According to PBEsol on rescaled r2SCAN geometries, a freestanding 0.59 nm (001) film of tantalum arsenide (TaAs) [No. 109] (thickness: 4 atomic layers, termination: asymmetric (Ta on top), adsorbate: H (ordered, top side only), coverage: 8.4 atoms/nm²) (remark: this method missed its lab check on elements' work functions) has an average work function of the top and bottom surfaces of 5.14 eV.
According to hybrid DFT (HSE06), a near-interface Ga dangling bond (three N neighbours) with an extra H, Si3N4 on polar-face GaN (0.6 Å into the GaN from its (0001) gallium-face interface with Si3N4 (interface 1)) (remark: one site in one model; a lower structure may be missing; not checked against measurements) has an energy gained by moving H from an interstitial site 4.9 Å into GaN to the bound site, EF at the gap centre of GaN of 0.33 eV.
At the B3LYP-D4/C-PCM level, the first transition state in the aqueous cleavage of the Si-N bond of Si(CH2SiH3)(OH)2-NHSiH3 (a cluster model of SiCN) by two HF (3 further explicit waters, etchant at 1 mol/L, its parts already together, associative path; at this point: Si-F forms) shows a Si–N distance to the leaving group of 1.860 Å, an absolute value of the imaginary frequency of 94 cm-1, an interatomic distance r(Si-F) for the developing bond of 2.493 Å and an entering group–reaction centre–leaving group angle of 169 °.
According to rev-vdW-DF2, Si3H8* → SiH3SiH2SiH2* + H* on Br-precovered, Si-terminated NbSi2(10-12) (6.5 Br/nm²) (cell cross-section 1.53 nm^2) (remark: not checked against measurements; the surface itself rearranges; an adsorbed state may be short-lived) has a ΔE_rxn (species adsorbed separately) of -0.23 eV.
At the LAK on r2SCAN geometries level, an O atom (bonded to 3 Ga at 1.86 to 2.02 Å) in Ga-Zn-O in the amorphous phase (Ga:Zn at. ratio 5:1) (quenched, defect-free, sample ID 7) (remark: such values missed their lab check; a learned potential made the glass) shows a C_Q(¹⁷O) of 5.85 MHz.
According to harmonic transition-state theory on optB88-vdW//rev-vdW-DF2, SiCl2N(CH3)2* → SiClN(CH3)2* + Cl* on Si/Ti-terminated Ti5Si3(0001) (remark: the same calculation in rev-vdW-DF2 missed its lab check on barriers; the program warned about an electronic state; the barrier may be too low, as DFT didn't follow the whole path) has a log10(k1/s⁻¹), forward step, T = 200 °C of 3.3, a log10(k1/s⁻¹), forward step, T = 300 °C of 5.0, a log10(k1/s⁻¹), forward step, T = 400 °C of 6.2 and a lg(k_rev/s⁻¹) at 300 °C, site-normalised, unit coverages of -6.4.
At the HSE06 ΔSCF on r2SCAN+rVV10 geometries level, a surface Zr atom (bonded to 6 O, and to O of the adsorbate; 1.3 Å below the adsorbate-free surface's top heavy atom) beside intact adsorbed H2O2 on hydroxylated (-111) face of monoclinic-phase ZrO2 bearing 4.5 bridging OH groups per square nanometer (surface coverage 0.75 nm⁻²) (remark: its lab check passed, but had no case like this; at best metastable, as a reacted form is lower; a bond of the surface opens; less sure for a transition metal in a compound) shows a ΔEB(Zr 3d5/2) relative to the substrate line of 0.36 eV.
According to HSE06 on r2SCAN geometries, an In atom (bonded to 6 O; 2.75 Å from the defect) at interstitial H (charge +1; as a hydroxyl; nearest metals Zn at 2.2 Å, Zn at 2.5 Å, In at 2.7 Å, In at 2.8 Å and Zn at 2.8 Å) in In-Zn-O in the amorphous phase (In:Zn at. ratio 1:3) (remark: such values missed their lab check, which had only other elements; a learned potential made the glass) has a ¹¹⁵In C_Q of 120 MHz.